First-principles data

formula; space group; case; theory; remark; result
amorphous 5:1:3 indium-gallium-zinc oxide; -; "O atom (bonded to 2 In and 2 Zn; 2.99 Å from the defect) at an O vacancy (charge +2; the missing O was bonded to 3 In and 1 Zn; nearest metals Zn at 2.2 Å, In at 2.4 Å, In at 2.5 Å, In at 2.6 Å and In at 3.0 Å)"; r2SCAN; "such values missed their lab check; a learned potential made the glass"; "¹⁷O C_Q -1.61 MHz; EFG asymmetry parameter η 0.87"
a single Mn adatom on TiN(111), with a full layer of O in the places of the next N; -; -; r²SCAN+rVV10; "this method missed its lab check on barriers; an idealized termination"; E_d (hopping, easiest direction) 0.399 eV
the aqueous cleavage of the Ti-O bond of Ti(OH)3-OSi(OH)3 (a cluster model of a silicate of Ti) by HF with H3O⁺; -; 3 further explicit waters, etchant at 1 mol/L, its parts already together, a path on which the metal first binds the new group; r²SCAN-D4/SMD//B3LYP-D4; "this method missed its lab check; a structure keeps a stray imaginary mode; includes the metal's uptake of water; the metal may hold too few waters; forms with a further bridge, which can be much lower, were left out"; relative Gibbs energy of TS2 (hydrogen transfer, 25 °C, separated reactants as zero) -38.9 kJ mol⁻¹
amorphous 1:4:1 indium-gallium-zinc oxide; -; "Zn atom (bonded to 4 O; 3.19 Å from the defect) at an O vacancy holding two H (charge +2; as one H on metal and a hydroxyl; the missing O was bonded to 1 In, 1 Ga and 1 Zn; nearest metals Ga at 2.1 Å, Zn at 2.2 Å, In at 2.7 Å, Ga at 2.8 Å and Zn at 3.1 Å)"; r2SCAN; "not checked against measurements; a learned potential made the glass; without the cell's charged background, about 0.2 eV higher per unit of positive charge; with the core hole its sign may differ"; "initial-state Zn 1s core-level binding energy shift relative to the Zn average in the defect-free film 0.28 eV; Zn 1s binding energy shift in the initial-state approximation, relative to the same atom without the defect 0.26 eV"
the second transition state in the aqueous cleavage of the Si-N bond of Si(OPO(OH)2)(OH)2-NHSiH3 (a cluster model of nitride in phosphoric acid) by HF with HCl; -; "3 further explicit waters, etchant at 1 mol/L, its parts already together, associative path; at this point: Si-N breaks"; B3LYP-D4/C-PCM; -; "Si(central)–N(leaving) bond length 2.481 angstrom; absolute value of the imaginary frequency 157 1/cm"
ZnInGaO4; R3m; Mn on In's site, ordered model, charge +1, 3 unpaired electrons, no free-carrier scattering, 1e20 defects/cm³, averaged over directions; PBEsol (partly with r²SCAN force constants) + T-matrix and Boltzmann transport; "the same calculation in r2SCAN missed its lab check on dopants that give free carriers; leaves out scattering by the defect's spin or reorientation; the change in the bonds probably reaches beyond the atoms calculated; the real, disordered material conducts heat much less well"; κ_lat at room temperature with the defects modeled as pure mass disorder 21.8 W/(m K)
clean (10-10)-oriented GaN surface; -; "surface N atom (bonded to 3 Ga, and to Si of the adsorbate; 0.2 Å above the adsorbate-free surface's top heavy atom) beside intact adsorbed Si2Cl6, coverage 1.01 per nm²"; r²SCAN ΔSCF on r²SCAN+rVV10 geometries; "its lab check passed, but had no case like this; partly dissociated, with a bond stretched by over 18%; at best metastable, as a reacted form is lower"; "E_B(N 1s) (adsorbate-free surface E_vac = 0, calibrated to one experimental line) 402.80 eV; ΔBE(N 1s) vs. the substrate peak 1.01 eV; ΔBE_initial(N 1s) vs. substrate peak 0.91 eV; N 1s final-state shift vs. the substrate line 0.10 eV"
aqueous cleavage of the Sn-O bond of Sn(CH3)(OH)2-OSn(OH)2CH3 (a cluster model of a tin-oxo resist) by HF2⁻ with NH4⁺; -; 3 further explicit waters, etchant at 1 mol/L, its parts already together, a path on which the metal first binds the new group; ωB97M-V/C-PCM//B3LYP-D4; "this method missed its lab check; includes the metal's uptake of water; the metal may hold too few waters; forms with a further bridge, which can be much lower, were left out"; "Gibbs energy change ΔG for forming the prereaction complex from the separated reactants at 25 °C -29.9 kJ mol⁻¹; relative Gibbs energy of TS1 (Sn-F formation, 25 °C, separated reactants taken as zero) -6.3 kJ mol⁻¹; ΔG‡(TS2) with respect to the separated reactants for Sn–F bond formation at 25 °C -28.5 kJ mol⁻¹; Gibbs energy of the 2nd intermediate with respect to the infinitely separated reactants at 25 °C (bond retained, new group other than water coordinated to the metal) -72.0 kJ mol⁻¹; ΔG(TS3, 2 H transfers) vs. separated reactants at 25 °C -48.8 kJ mol⁻¹"